| formula | system | method | remark | reaction energy of the conversion [eV] |
|---|---|---|---|---|
| a-HfO2 surface, no adsorbates | reaction Hf* + 2 Ga(CH3)3(g) → [2 Ga in Hf's place, with 2 CH3 adsorbed]* + Hf(CH3)4(g) at a top Hf atom (originally bonded to 5 O), A = 1.19 nm² per surface cell | rev-vdW-DF2//r2SCAN+rVV10 | not checked against measurements; one patch of a glass that a learned potential made; the new atom lies far from the old one's site | 2.08 |
| clean α-Al2O3(0001) surface | reaction Al* + TiCl4(g) → [1 Ti in Al's place, with 1 Cl adsorbed]* + AlCl3(g) at a top Al atom (originally bonded to 3 O), A = 1.37 nm² per surface cell | ωB97M-V//r2SCAN+rVV10 | not checked against measurements | -0.87 |